r²SCAN gives Cr_In in bixbyite indium oxide (In site with O coordination number 6 and average bond distance 2.19 Å, supercell moment 1 μB for charge +2, 2 μB for charge +1) a generalized coordinate change ΔQ, charge states +2/+1 of 2.30 amu^½ Å and a maximum atomic displacement between charge states +2 and +1 of 0.21 angstrom.

r²SCAN predicts that an O atom (bonded to 4 Ga; 2.31 Å from the defect) at interstitial H (charge -1; as H on metal; nearest metals Ga at 1.7 Å, Ga at 1.8 Å, Ga at 2.3 Å, Ga at 2.8 Å and In at 3.3 Å) in amorphous In-Ga mixed oxide with a molar In-to-Ga ratio of 1:5 (remark: such values missed their lab check; a learned potential made the glass; usually not the lowest form at this charge) has a C_Q(¹⁷O) of -3.10 MHz and a quadrupolar asymmetry parameter η_Q of 0.33.

r²SCAN+rVV10 on rescaled r²SCAN geometries predicts that He trapped at a vacancy of N in TiN (Fm-3m) (He next to 3 Ti and 3 N) (remark: not checked against measurements) has an interstitial He–vacancy binding energy without zero-point correction (positive = attractive) of 1.58 eV and an E_b(He–vacancy) for interstitial He (positive = bound, incl. r²SCAN ZPE) of 1.63 eV.

PBE0-D3(BJ)//ωB97X-D3(BJ) gives the gas-phase ion-pair formation e⁻ + AsO2H → As(O)H⁺ (rearranged) + O⁻ + e⁻ (remark: not checked against measurements) a 0 K thermochemical threshold energy of 10.28 eV.

r²SCAN+rVV10 predicts that wurtzite AlN with 4.17% Sc on the cation sublattice (fully relaxed, one Al46Sc2N48 SQS, uniform switching through the layered hexagonal (P6_3/mmc) structure) has a V_TS per cation of 19.90 Å^3, a c/a ratio at the transition state of 1.305 and a calculated bandgap (at the transition state) of 3.83 eV.

r²SCAN+rVV10 gives a C atom (bonded to 2 H, C and S) of intact adsorbed EtSH on pristine InP(110) (0.68 nm⁻² coverage) a C–H bond length of 1.09 angstrom, a C–C bond length of 1.51 angstrom, a C–S bond length of 1.83 angstrom and a Δz above the uppermost heavy atom of the adsorbate-free surface of 2.2 angstrom.

r²SCAN predicts that C_O in α-alumina (C1 geometry, q = +2) has an average C–O bond length over 2 bonds to the defect C of 1.570 angstrom and a net μ_spin of 0 μ_B.

r²SCAN+rVV10 predicts that HfCp(NMe2)3 adsorbed on amorphous SiO2 with 4.1 F per nm² (0.69 intact molecules per nm²) (remark: one small patch, and a learned potential made the glass; the surface is metastable, as it has a lower form) has a deformation energy of the surface of 2.79 eV, a distortion energy of the adsorbate, E_dist,ads of 1.42 eV, an interaction energy of adsorbate and substrate frozen in their adsorbed geometries of -5.33 eV and a non-local van der Waals contribution to the adsorption energy of -0.72 eV.

r²SCAN on r²SCAN+rVV10 geometries gives a Br atom (bonded to Si of the surface) of adsorbed atomic Br on clean (010)-oriented NiSi surface (Pnma convention, b shorter than a and c) (0.89 nm⁻² coverage) (remark: the thin slab distorts; the surface is metastable, as it has a lower form) an initial-state Bader charge of Br (no core hole) of -0.68 e, a net Bader charge of the core-ionized bromine atom, core-hole charge included of -0.04 e and an adsorbate's uptake of Bader electrons in response to core ionisation (overstates the charge transfer) of 0.37.

r²SCAN gives an O atom (bonded to 1 In, 1 Ga and 1 Zn; 3.27 Å from the defect) at an O vacancy holding two H (charge +2; as one H on metal and a hydroxyl; the missing O was bonded to 2 Ga and 1 Zn; nearest metals Ga at 1.8 Å, Zn at 1.9 Å, Ga at 2.4 Å, In at 2.8 Å and Zn at 3.6 Å) in a-InGaZnO4 obtained at a quenching rate of 270 K ps⁻¹ (remark: not checked against measurements; a learned potential made the glass; includes a lasting rearrangement of the glass; without the cell's charged background, about 0.2 eV higher per unit of positive charge; with the core hole its sign may differ) an initial-state O 1s core-level shift (CLS) from the mean O binding energy in the defect-free film of 0.04 eV and a ΔE_B(O 1s, initial state) with respect to the same site in the defect-free cell of -0.23 eV.

rev-vdW-DF2 gives the reaction NH3* → NH2* + H* on Ru(0001) precovered with 1.9 chd per nm² (1.59 nm² cell, chd: 1,3-cyclohexadiene) (remark: this method missed its lab check on clean surfaces' barriers; any barrier to entering the layer is left out) an apparent activation energy relative to the gas-phase reactant of 0.21 eV.

transition-state theory on HSE06-D3(BJ)//r²SCAN+rVV10 gives the reaction Ru(tmm)(CO)3 → Ru(tmm)(CO)2* + CO (Ru(tmm)(CO)3 = tricarbonyl(trimethylenemethane)ruthenium) at a full inhibitor layer of (dimethylamino)trimethylsilane (bound by SiMe3(NMe2) + H* → SiC3H9* + C2H7N; 2.5 per nm²) on amorphous Si2N2O with 1.7 NH2, 3.4 OH and 3.4 NH per nm² (1.18 nm² cell, gas at 10 Pa) (remark: not checked against measurements; a spectator ligand has slipped on or left its metal; its edge-sharing tetrahedra may be unusually reactive; one patch of a glass that a learned potential made; the slab has a lower form; with estimated vibrations) an activation energy from the local Arrhenius slope for gaseous product desorption at 250 °C of 0.11 eV and a lg(k_des/s⁻¹) for gaseous product desorption, T = 250 °C of 12.3.

PBEsol on r²SCAN geometries gives Li diffusion by exchange with a vacancy in molybdenum (Mo) (Im-3m) (substitutional on the Mo site, paired with V_Mo) (remark: the same calculation in r2SCAN missed its lab check on differences between solutes) a Q with thermal equilibrium vacancies of 4.25 eV and an E_a for diffusion at constant c_v of 1.27 eV.

r²SCAN+rVV10 predicts that Janus 2H WSSe monolayer (no substrate) with substitutional N_S (remark: such values missed their lab check) has a (+/0) CTL above the VBM of -0.10 eV, a donor ionization energy (+/0) of 1.95 eV, an ε(+1/0) vs. vacuum of -5.77 eV, an acceptor ionization energy (0/-) of 0.88 eV, a (0/-) CTL below the CBM of 0.97 eV and an ε(0/-1) vs. vacuum of -4.79 eV.

HSE06 gives the P_Si–C_Si center in β-silicon nitride (ground-state structure at each charge state q) (remark: the supercell may bias an open shell's anisotropy; a charge isn't stable at this strain; not checked against measurements) a formation energy at +2% (001) biaxial strain relative to the unstrained crystal, q = 0 of 622 meV.

ωB97X-D3(BJ) gives the ligand redistribution RuCl4(g) + BH3(g) → RuHCl3(g) + BH2Cl(g) (remark: a ground state's spin is unsure) a r(Ru–Cl) of the reacting bond in the first reactant of 2.16 angstrom, a Mayer bond order of the reacting Ru-Cl bond in the first reactant of 1.10 and a Hirshfeld charge of Ru in the first reactant of 0.51 e.

r²SCAN+rVV10 gives hydroxylated wurtzite ZnO(0001), with 5.6 bridging OH per nm², after replacing 0.9 OH per nm² by F (1.08 nm² cell) (remark: the polar slab has an unscreened field) a mean Bader charge of added F bonded to 3 Zn of -0.80 e and an average F–Zn bond length of added F bonded to 3 Zn of 2.169 angstrom.

HSE06 (relaxed in HSE06) gives a substitutional fluorine impurity (F_O) in amorphous In-Ga-Zn-O of composition In:Ga:Zn = 5:1:3 (O site, original bond lengths Ga–O 1.92 Å, Zn–O 2.14 Å, In–O 2.26 and 2.28 Å) (remark: a learned potential made the glass; not checked against measurements; one site in one model) a (+/-) CTL below the CBM of -0.71 eV.

r²SCAN-D4//ωB97X-D3(BJ) predicts that the gas-phase protolysis Ir(acac)(CO)2 + HCOOH → Ir(HCOO)(CO)2 + Hacac (Hacac: acetylacetone (enol), acac: acetylacetonate) (remark: the same calculation in ωB97M-V missed its lab check on transition metals' reaction enthalpies) has a molar reaction enthalpy Δ_rH at T = 298 K of 50.3 kJ mol⁻¹.

LDA on r²SCAN+rVV10 geometries predicts that a free-standing (111) film of 5 cation layers cut from cubic P-43m HfO2 (at -4.5% biaxial strain, bare, held to its symmetry) (remark: not checked against measurements) has a bulk energy difference ΔE (equally strained parent crystal minus unstrained monoclinic P21/c) of 207.1 meV per cation.

r²SCAN gives wurtzite GaN with 8.33% In on the cation sublattice ((0001) film, +3% biaxial strain, one Ga44In4N48 SQS, single-domain) (remark: not checked against measurements) a piezoelectric coefficient e33 of 1.15 C/m2, a piezoelectric coefficient e31 of -0.14 C/m2, a piezoelectric coefficient e15 of -0.13 C/m2 and an e31,f piezoelectric coefficient of a substrate-clamped film of -0.44 C/m2.

HSE06 ΔSCF on r²SCAN geometries gives an In atom (with a share of the trapped electrons; neighbours O at 2.15, 2.21, 2.24 and 2.35 Å; nearest metal Ga at 2.71 Å; 4.44 Å from the defect) at an O vacancy holding one H (charge -1; as H on metal; the missing O was bonded to 2 In and 2 Ga; nearest metals Ga at 1.8 Å, Ga at 2.2 Å, In at 2.3 Å, In at 2.3 Å and Ga at 3.4 Å) in In-Ga-Zn oxide (amorphous, 4:1:1 metal atomic ratio) (remark: not checked against measurements; a learned potential made the glass; the structure isn't a minimum in HSE06; it may ionize in a larger cell; metals trap two of the electrons, and in HSE06 such forms are almost never as stable as charge +1; without the cell's charged background, about 0.2 eV higher per unit of positive charge) an In 3d BE shift vs. mean In BE of the defect-free film of -0.32 eV.

HSE06 (relaxed in HSE06) gives a substitutional nitrogen impurity (N_O) in amorphous In-Ga-Zn-O of composition In:Ga:Zn = 3:2:1 (site: O, original bond lengths: O–Ga 1.85 and 1.97 Å, O–In 2.25 and 2.63 Å) (remark: a learned potential made the glass; not checked against measurements, and a related check on crystals missed; one site in one model; includes a lasting rearrangement of the glass) an O vacancy filling energy relative to ½N2 (q = 0 empty, q = -1 filled, E_F at the CBM, negative if exothermic) of -0.42 eV and an O vacancy filling energy relative to ½N2 (q = +2 empty, q = -1 filled, E_F at the CBM, negative if exothermic) of -0.30 eV.

r²SCAN with HSE06 band edges gives interstitial Cl in MgO (Fm-3m) (in the growth that favours it most, with chemical potentials relative to the elements of -1.2 eV for Cl) (remark: a lower state may be missing; not checked against measurements) a ΔE_f(q = 0) with the Fermi energy at the VBM of 9.53 eV and a ΔE_f(q = -1) with the Fermi energy at the VBM of 13.90 eV.